DFT results

hafnium germanate (I4_1/a, No. 88), Al_Ge, 1 out of 4 / LDA / calculated widest band gap in the vicinity of the Fermi level: 3.873 eV / calculated ε(lowest unoccupied) − ε(highest occupied): 0.000 eV
ordered Hf0.5Zr0.5O2 (Pban, No. 50), In_Hf, 1 out of 4 / r²SCAN / calculated widest band gap in the vicinity of the Fermi level: 4.436 eV / calculated ε(lowest unoccupied) − ε(highest occupied): 0.000 eV
Sc4In3N7 (C2/m), Pb substituting for In (site 1 of 2), 8.33% Pb / HSE03 / calculated widest band gap in the vicinity of the Fermi level: 1.266 eV / calculated ε(lowest unoccupied) − ε(highest occupied): 0.379 eV / total spin moment per cell: 1 Bohr magnetons / largest local spin magnetic moment μ_spin: 0.162 Bohr magnetons
RbAuSe (Cmcm), neutral Rb-on-Au antisite, under +1.5% of biaxial strain in the (001) plane, 24-atom cell / HSE06 / calculated widest band gap in the vicinity of the Fermi level: 2.601 eV / calculated ε(lowest unoccupied) − ε(highest occupied): 2.601 eV
ordered Sn0.4Si0.6C (R3m, No. 160), neutral C_Si (site 2 of 3), supercell of 30 atoms / HSE06@PBE (remark: doubtful) / calculated widest band gap in the vicinity of the Fermi level: 1.518 eV
HfSnO4 (I4_1/amd, No. 141), vanadium on the hafnium site, 1 out of 4 / PBEsol0 (remark: doubtful) / calculated widest band gap in the vicinity of the Fermi level: 3.530 eV
ordered Ba0.5Sr0.5TiO3 (R3m, No. 160), neutral Vac_Ti (site 1 of 2), supercell of 30 atoms / B3LYP / calculated widest band gap in the vicinity of the Fermi level: 2.001 eV / calculated ε(lowest unoccupied) − ε(highest occupied): 0.000 eV / total spin moment per cell: 4 Bohr magnetons / largest local spin magnetic moment μ_spin: 0.838 Bohr magnetons [measured: Ba0.5Sr0.5TiO3 (alloy, Pm-3m): optical gap = 3.2 eV (film, spin-coated at 8000 rpm on Si(100), annealed 850 C, reflectance Tauc plot)]
GeSi2 (P1, No. 1), Sn_Si (site 2 of 8), 1 out of 16 / RPBE / calculated widest band gap in the vicinity of the Fermi level: 0.397 eV / calculated ε(lowest unoccupied) − ε(highest occupied): 0.397 eV